Calculated properties

When 2H-WTe2 in P63/mmc (+1% uniaxial strain along [0001]) is calculated with r2SCAN+rVV10, the theoretical band gap is 0.99 eV. Experiment gives WTe2 (1T', 6-layer polytype) a band gap of 0.06 eV (quantum spin Hall monolayer on bilayer graphene/6H-SiC, scanning tunneling spectroscopy).

We ran SevenNet-l3i5 (machine-learned potential) on As1 I1 Li6 O5 in F-43m, cubic and found that its volume is 12.6 Å³ per atom.

We ran DFT-r2SCAN on Al1 Ga2 N4 Y1 in I-4, tetragonal and found that its density is 5.132 g/cm³, its mean distance to the nearest neighbour is 1.970 Å, its lattice constant a is 4.691 Å, its lattice constant c is 9.154 Å and its mean distance from the Y site to its 4 nearest neighbours is 2.217 Å.

We ran DFT-r2SCAN on CaAgCuSi2 in I-4m2 (at 3 GPa) and found that its lattice constant a is 4.098 Å, its lattice constant c is 10.15 Å, its density is 5.213 g/cm³, its mean distance to the nearest neighbour is 2.531 Å, its shortest distance from Ca to its first shell of neighbours is 3.116 Å and its longest distance from Ca to its first shell of neighbours is 3.262 Å.

When KLiPdCl6 in P312 is calculated with r2SCAN+D3(BJ), the volume is 25.8 Å³ per atom.

When As1 Co1 Te1 in Pmn2₁, orthorhombic (with the lattice vectors of IrAsTe) is calculated with DFT-r2SCAN, the density of states within about 0.2 eV of the Fermi level is 0.166 states/eV per atom.

We ran GFN1-xTB (tight binding) on As1 B4 P2 Sb1 in P-4m2, tetragonal and found that its hole mass (harmonic mean over directions) is 0.201 m_e, its shear modulus (Hill average) is 114.3 GPa, its Young's modulus (Hill average) is 272.6 GPa, its elastic constant C11 is 323.0 GPa and its elastic constant C12 is 34.80 GPa.

We ran DFT-PBEsol on MgGa2SiO6 in R3 (remark: without LO-TO splitting) and found that its highest zone-center phonon frequency is 716 cm⁻¹.